DFT results

[PET-OMat-S (machine-learned potential)] YAsGa₄Al₂N₈ in I4̄m2: elastic stiffness coefficient c11 = 92.00 GPa, elastic stiffness coefficient c12 = 230.4 GPa, elastic stiffness coefficient c13 = 115.4 GPa, elastic stiffness coefficient c33 = 193.9 GPa, elastic stiffness coefficient c44 = -33.03 GPa
[DFT-PBEsol] body-centered cubic nickel (remark: doubtful: the cell is unstable against strain in DFT): elastic stiffness coefficient c11 = 168.0 GPa, elastic stiffness coefficient c12 = 250.0 GPa, elastic stiffness coefficient c44 = 175.6 GPa